{"compound": "supported Ni cluster (5 atoms) on clean TiO₂(110) in the rutile structure", "system": "unreacted with the surface", "method": "GGA-PBEsol", "remark": "the same calculation in r2SCAN+rVV10 missed its lab check; the program warned about an electronic state; depends on the slab's thickness", "energy difference between heaped or upright and flat-lying structures (former minus latter) [eV]": -0.96}
{"compound": "a 4-atom Sn cluster on bare GaAs(110)", "system": "unreacted with the surface", "method": "r²SCAN+rVV10", "remark": "this method missed its lab check; the flat form isn't level", "energy difference between heaped or upright and flat-lying structures (former minus latter) [eV]": 0.10}
{"compound": "a 3-atom Au cluster on monolayer 1T-PtSe2", "system": "unreacted with the surface", "method": "r²SCAN+rVV10", "remark": "this method missed its lab check", "energy difference between heaped or upright and flat-lying structures (former minus latter) [eV]": -0.62}
{"compound": "m-WO₃(001)-supported Cu_2 cluster (bare support)", "system": "unreacted with the surface", "method": "HSE06+D3(BJ)//r²SCAN+rVV10", "remark": "the same calculation in r2SCAN+rVV10 missed its lab check; the two forms lie at unlike depths, so it's no preference of shape; the program warned about an electronic state", "energy difference between heaped or upright and flat-lying structures (former minus latter) [eV]": 1.46}
{"compound": "a 2-atom Bi cluster on a free monolayer of MoS2, with one top S in 16 missing", "system": "unreacted with the surface", "method": "r²SCAN+rVV10", "remark": "this method missed its lab check; the flat form isn't level", "energy difference between heaped or upright and flat-lying structures (former minus latter) [eV]": 0.04}
{"compound": "a 3-atom Sn cluster on Ag(111)", "system": "unreacted with the surface", "method": "RPBE", "remark": "the same calculation in r2SCAN+rVV10 missed its lab check", "energy difference between heaped or upright and flat-lying structures (former minus latter) [eV]": 0.88}
{"compound": "Cu_3 on NH-terminated TiN(111), NH filling every site of the next N layer", "system": "unreacted with the surface", "method": "RPBE", "remark": "the same calculation in r2SCAN+rVV10 missed its lab check; another search's cluster is lower in this method; an idealized termination", "energy difference between heaped or upright and flat-lying structures (former minus latter) [eV]": -1.53}
{"compound": "a 4-atom Sn cluster on monolayer 1T-SnS2", "system": "unreacted with the surface", "method": "GGA-PBEsol", "remark": "the same calculation in r2SCAN+rVV10 missed its lab check", "energy difference between heaped or upright and flat-lying structures (former minus latter) [eV]": 0.22}
{"compound": "a 6-atom Bi cluster on bare TiC(100)", "system": "unreacted with the surface", "method": "GGA-PBEsol", "remark": "the same calculation in r2SCAN+rVV10 missed its lab check; a larger cell may hold a lower, longer shape", "energy difference between heaped or upright and flat-lying structures (former minus latter) [eV]": 0.91}
{"compound": "Re_5 cluster on the clean Ta-terminated θ-TaN(0001) surface", "system": "unreacted with the surface", "method": "r²SCAN+rVV10", "remark": "this method missed its lab check; a larger cell may hold a lower, longer shape; the program warned about an electronic state; the slab's magnetism may be an artefact", "energy difference between heaped or upright and flat-lying structures (former minus latter) [eV]": 1.81}
{"compound": "a 5-atom Ag cluster on monolayer MoSe2", "system": "unreacted with the surface", "method": "rev-vdW-DF2", "remark": "the same calculation in r2SCAN+rVV10 missed its lab check; the flat form isn't level", "energy difference between heaped or upright and flat-lying structures (former minus latter) [eV]": -0.03}
{"compound": "Sb_5 cluster on clean Si-Co-Si-trilayer-terminated CoSi₂(111)", "system": "unreacted with the surface", "method": "RPBE", "remark": "the same calculation in r2SCAN+rVV10 missed its lab check", "energy difference between heaped or upright and flat-lying structures (former minus latter) [eV]": 0.25}
{"compound": "a 4-atom In cluster on bare Ge(100), with buckled dimers (p(2×2))", "system": "unreacted with the surface", "method": "HSE06+D3(BJ)//r²SCAN+rVV10", "remark": "the same calculation in r2SCAN+rVV10 missed its lab check; may include a change of the surface itself", "energy difference between heaped or upright and flat-lying structures (former minus latter) [eV]": 1.07}
{"compound": "4-atom Co cluster on clean h-La₂O₃(0001)", "system": "unreacted with the surface", "method": "rev-vdW-DF2", "remark": "the same calculation in r2SCAN+rVV10 missed its lab check", "energy difference between heaped or upright and flat-lying structures (former minus latter) [eV]": -0.32}